Calculated properties

| Formula | Symmetry | System | Theory | Ionization potential (IP) [eV] | expt. |
|---|---|---|---|---|---|
| YBi15O24 | #6 | (011)-oriented surface, outermost layer O, subsurface 2 O and 3 O, from the bulk band edges | HSE | 6.14 | - |
| Y2CrS4 | #29 | (100)-oriented surface, outermost layer S, subsurface 2 S, from the bulk band edges | HSE | 5.45 | - |
| Ba2ZnTeO6 | Fm-3m | (111) surface, ending in half a plane of Zn over BaO3, from the bulk band edges | HSE | 5.76 | - |
| Cd3BeTe4 | #215 | (210)-oriented surface, outermost layer half a plane of Cd, subsurface Te, Cd (out of CdBe) and Te, from the bulk band edges | HSE | 5.32 | - |
| BaZn3ScGaO7 | #186 | (11-20)-oriented surface, outermost layer half a plane of Zn2O4, subsurface BaZnScGaO3, from the bulk band edges | HSE | 6.95 | - |
| beta-manganese(II) pyrovanadate | - | (110)-oriented surface, outermost layer O, subsurface O and Mn, from the bulk band edges | r2SCAN+U | 6.15 | Mn2V2O7 (phase not stated): ionisation energy = 5.5 eV (film, UPS) |
| NiSnF6 | #148 | (10-14)-oriented surface, outermost layer half a plane of F, subsurface half a plane of F and NiSnF2, from the bulk band edges | r2SCAN+U | 9.96 | - |
| Sr3Sc2O6 | #139 | (101)-oriented surface, outermost layer ScO, subsurface O, from the bulk band edges | r²SCAN | 4.46 | - |